Calculated properties

| Crystal | Space group | Theory | Remark | Enthalpy of formation [eV/atom] |
|---|---|---|---|---|
| trigonal Al3B3As4Sb2 | P3m1 | SevenNet-l3i5+D3(BJ) (machine-learned potential) | - | 0.06 |
| orthorhombic CuCd | Pnma | rev-vdW-DF2 | doubtful: it includes the strain energy of another functional's geometry | 0.06 |
| orthorhombic ordered CdS0.75Te0.25 | Cmmm | PBEsol | - | -0.43 |
| monoclinic Pb7Sn3 | C2/m | SevenNet-0 (machine-learned potential) | - | 0.01 |
| triclinic HfZrTiTe5S | P1 | HSE06+D3(BJ) | - | -1.06 |
| tetragonal NbW3 | P4/mmm | HSE06 | - | -0.06 |
| rhombohedral CsLaS2 | R3m | rSCAN | - | -2.14 |
| La3Ge | I4/mmm | PBEsol | - | -0.39 |
| monoclinic LaNbO4 | P2/c | r2SCAN | - | -3.42 |
| tetragonal VTiSi | P4/nmm | SCAN | doubtful: it includes the strain energy of another functional's geometry | -0.38 |
| monoclinic Ba2CdIn2O6 | C2/m | r2SCAN+D3(BJ)-ATM | - | -1.86 |
| tetragonal YIrPO | P4/nmm | LDA | doubtful: it includes the strain energy of another functional's geometry | -2.15 |
| trigonal ordered TiS0.25Se1.75 | P3m1 | LDA | doubtful: it includes the strain energy of another functional's geometry | -1.14 |
| rhombohedral HgGa4P4Se | R3m | r2SCAN+D3(BJ) | - | -0.44 |
| trigonal MgAs2O6 | P-31m | r2SCAN | - | -1.82 |
| ZrPtCu2 | Cmcm | SOGGA | - | -0.46 |
| orthorhombic TaMoN2 | Pmm2 | r2SCAN | - | -0.88 |
| monoclinic Pb2SnCdSe4 | Pm | WC | doubtful: it includes the strain energy of another functional's geometry | -0.38 |
| rhombohedral InGa5As6 | R3 | PET-MAD-S 1.6 (machine-learned potential) | - | -0.41 |
| rhombohedral K2PbSnCl6 | R3 | LDA | - | -1.60 |
| orthorhombic TaTiC2 | Pmmn | r2SCAN | - | -0.94 |
| BaNiGe | Pnma | GAM | - | -0.17 |
| tetragonal Ba2Zn2BiSbF2 | P4mm | r2SCAN+rVV10+SOC | - | -1.96 |
| orthorhombic MgSe2 | Pnnm | HSE06 | doubtful: it includes the strain energy of another functional's geometry | -0.92 |
| SrLi2SiTe4 | I222 | PET-OMat-S (machine-learned potential) | - | -0.86 |
| orthorhombic Ca2Cd2SiGe | Imma | PET-OMat-S (machine-learned potential) | - | -0.37 |
| tetragonal Zr4NiGe | I422 | r2SCAN | - | -0.52 |
| rhombohedral BaVF6 | R-3m | PBEsol | - | -3.32 |
| hexagonal Ta4AlC2As | P-6m2 | HSE06 | - | -0.67 |
| rhombohedral Na2RuCl6 | R-3 | LDA | doubtful: it includes the strain energy of another functional's geometry | -1.25 |
| tetragonal AgBO2 | I-42d | RPA@r2SCAN | - | -1.57 |
| Ba3Cu2O5 | Immm | PBEsol | - | -1.89 |